Calculated properties

crystal; symmetry; case; functional; remark; result
orthorhombic Hf2Zr4GaSb2; Amm2, no. 38; -; r²SCAN; -; energy of formation -0.7 eV per atom
tetragonal Sc5Co4Sn; P4/mmm, no. 123; -; MACE-MPA-0 (machine-learned potential); without LO-TO splitting; top optical phonon 269 cm⁻¹
FeTi2Si2; C2/m; (010) surface, 7.5 Å film; r²SCAN; -; net moment 0.4 μB per atom
tetragonal Y5PdAl4; P4/mmm, no. 123; -; r²SCAN; -; "lattice constant a 3.574 Å; lattice constant c 18.02 Å; density 4.753 g/cm³; mean distance to the nearest neighbour 3.093 Å; shortest distance between two atoms 3.042 Å"